First-principles data

1. RbPd₃O₆ (space group C2/m), Va_O×, μ_O at the O-rich limit: r²SCAN defect formation enthalpy ΔH_f 0.67 eV
2. MgIn₂Te₄ (space group I4̄), Va_Te×, μ_Te at the Te-rich limit: r²SCAN+rVV10 defect formation enthalpy ΔH_f 2.15 eV
3. In₃AsSe₆ (space group P1̄), Va_In×, μ_In at the In-rich limit: r²SCAN+rVV10 defect formation enthalpy ΔH_f 2.54 eV
4. Ba₄In₂Te₂Se₅ (space group P4/mbm), Va_Se×, μ_Se at the Se-rich limit: r²SCAN+rVV10 defect formation enthalpy ΔH_f 2.44 eV
5. tetragonal PbTiO₃ (space group P4mm), Va_O×, μ_O at the O-rich limit: r²SCAN defect formation enthalpy ΔH_f 5.28 eV
6. orthorhombic GdScO₃, Va_Gd×, μ_Gd at the Gd-rich limit: r²SCAN defect formation enthalpy ΔH_f 12.68 eV
7. BaHf₄N₆ (space group C2/m), Va_N×, μ_N at the N-rich limit: r²SCAN defect formation enthalpy ΔH_f 2.56 eV
8. NaBiSe2 (space group R-3m), neutral Se vacancy, Se-rich: r²SCAN+rVV10 defect formation enthalpy ΔH_f 2.39 eV
9. Cu2ScTe3 (space group C2/m), neutral Te vacancy, Te-rich: r²SCAN+rVV10 defect formation enthalpy ΔH_f 1.78 eV
10. RaZn(CO₃)₂ (space group R3̄), Va_O×, μ_O at the O-rich limit: r²SCAN defect formation enthalpy ΔH_f 4.36 eV
11. TiVSiC (space group P6̄m2), Va_Si×, μ_Si at the Si-rich limit: r²SCAN defect formation enthalpy ΔH_f 1.42 eV
12. Nb2C (space group Fd-3m), neutral C vacancy, C-rich: r²SCAN defect formation enthalpy ΔH_f 2.20 eV